Computed values

D022 VAl3 (I4/mmm), at 300 K
functional: r²SCAN
cubic forces at classical thermal displacements percent of harmonic: 12
four phonon percent of heat carrying phonons scattering: 15
tunnelling percent of conductivity: 0.00